hydrogen impurity diffusion along the Σ7 [-111](321) STGB of FCC iridium was studied in r2SCAN (remark: this method missed its lab check), where its interstitial H Em ∥ [-111] equals 0.21 eV and its interstitial H Em ∥ [1-45] equals 0.40 eV.